Simulation summary

r²SCAN+rVV10 predicts that NaLiTlBr3 in P21/m has a ΔH$_f$ of -1.5 eV atom⁻¹.
r²SCAN+rVV10 predicts that C$_8$H$_{26}$Br$_6$O$_4$S$_4$Te in P$\bar{1}$ has a ΔH$_f$ of -0.4 eV atom⁻¹.
r²SCAN gives tetragonal ZrSrO2S in P4mm a ΔH$_f$ of -3.1 eV atom⁻¹.
r²SCAN gives CaCuGe in Pnma a ΔH$_f$ of -0.5 eV atom⁻¹.
r²SCAN gives CoPtRuTa in Pmmm a ΔH$_f$ of -0.4 eV atom⁻¹.
r²SCAN predicts that Ca$_3$Na$_2$NpO$_6$ in C2/m has a ΔH$_f$ of -2.9 eV atom⁻¹.
r²SCAN gives PbMnPa2O8 in Cmmm a ΔH$_f$ of -2.8 eV atom⁻¹.
r²SCAN predicts that Ag$_3$Cl$_2$F$_6$Re in C2/m has a ΔH$_f$ of -1.6 eV atom⁻¹.
r²SCAN+rVV10 gives CsInScTe$_3$ in P2$_1$/m a ΔH$_f$ of -1.1 eV atom⁻¹.
r²SCAN predicts that Ta$_3$W$_{13}$ in Amm2 has a ΔH$_f$ of -0.1 eV atom⁻¹.
r²SCAN predicts that Ca$_2$GeRh$_3$ in R$\bar{3}$m has a ΔH$_f$ of -0.7 eV atom⁻¹.
r²SCAN+rVV10 predicts that Ce$_3$Cs$_4$Se$_8$Tl in R$\bar{3}$m has a ΔH$_f$ of -1.7 eV atom⁻¹.
r²SCAN+U+rVV10 gives Cl$_5$In$_3$Mn in I4/mcm a ΔH$_f$ of -1.1 eV atom⁻¹.
r²SCAN gives Ag$_2$S$_6$Sc$_2$Zr in P$\bar{3}$1m a ΔH$_f$ of -1.5 eV atom⁻¹.
r²SCAN predicts that pyrochlore O$_7$Pb$_2$Rh$_2$ has a ΔH$_f$ of -1.1 eV atom⁻¹.
r²SCAN gives LiPrPtSn in F$\bar{4}$3m a ΔH$_f$ of -0.9 eV atom⁻¹.
r²SCAN gives Al$_2$La$_3$Pd$_6$ in Im$\bar{3}$m a ΔH$_f$ of -0.9 eV atom⁻¹.
r²SCAN predicts that Co$_5$TaTi$_4$ in P4/mmm has a ΔH$_f$ of -0.4 eV atom⁻¹.
r²SCAN gives MgRhSc$_2$ in Immm a ΔH$_f$ of -0.5 eV atom⁻¹.
r²SCAN+rVV10 predicts that Al$_2$Mg$_2$S$_5$ in P$\bar{3}$m1 has a ΔH$_f$ of -1.4 eV atom⁻¹.
r²SCAN gives O$_6$TeW in P2$_1$/c a ΔH$_f$ of -1.6 eV atom⁻¹.
r²SCAN+rVV10 gives AgCsCu$_2$Se$_2$ in C2/m a ΔH$_f$ of -0.5 eV atom⁻¹.
r²SCAN predicts that Ge$_3$Ni$_4$SnY$_2$ in P$\bar{4}$m2 has a ΔH$_f$ of -0.6 eV atom⁻¹.
r²SCAN+rVV10 predicts that (H3O)CF3SO3 in P21/c has a ΔH$_f$ of -1.4 eV atom⁻¹.